DFT results

- Pt2Si3 [P-3m1], on the lattice of Pt2Al3: BLYP density of states N(E) averaged over approximately E_F ± 0.2 eV 0.488 states/eV per atom
- monoclinic intermetallic Cu2Co2PtAl5 [C2/m, no. 12]: DFT (r2SCAN) density of states N(E) averaged over approximately E_F ± 0.2 eV 0.341 states/eV per atom
- Ni3AgCuGa3 [Pmm2], +0.75% biaxial strain in the (100) plane: DFT-PBEsol density of states N(E) averaged over approximately E_F ± 0.2 eV 0.489 states/eV per atom, total energy per atom referenced to zero strain 0.843 meV per atom, average in-plane stress (tensile positive) 1.535 GPa
- tetragonal calcium ruthenium arsenide CaRuAs [P4/nmm, no. 129]: BEEF-vdW density of states N(E) averaged over approximately E_F ± 0.2 eV 0.766 states/eV per atom
- VCrMnGe [F-43m]: SOGGA (remark: doubtful) density of states N(E) averaged over approximately E_F ± 0.2 eV 0.801 states/eV per atom, average band velocity magnitude at E_F 2.028 10⁵ m/s, spin polarisation near the Fermi level -69.11 %, max. atomic spin moment m_s 1.334 μB
- cubic intermetallic ScPd2Li [Fm-3m, no. 225]: DFT (r2SCAN) density of states N(E) averaged over approximately E_F ± 0.2 eV 0.471 states/eV per atom, average band velocity magnitude at E_F 5.656 10⁵ m/s
- hexagonal titanium nickel germanide TiNiGe [P-62m, no. 189], under 5 GPa: DFT-PBEsol density of states N(E) averaged over approximately E_F ± 0.2 eV 0.652 states/eV per atom
- tetragonal intermetallic Pd8Li [I4/mmm, no. 139], in the Pd8Cu lattice: AM05 density of states N(E) averaged over approximately E_F ± 0.2 eV 1.346 states/eV per atom